DFT results

[GGA-PBE] orthorhombic O₈V₂Zn₃ [Cmce], (100)-plane biaxial strain: +2.4%, cell clamped out of plane: energy relative to the unstrained cell = 10.33 meV/atom, mean in-plane stress, positive in tension = 6.097 GPa
[CHGNet 0.3.0 (machine-learned potential)] Ni4In7Sb [R3m], -1.2% biaxial strain in the (0001) plane: energy relative to the unstrained cell = 0.779 meV/atom, mean in-plane stress, positive in tension = -0.521 GPa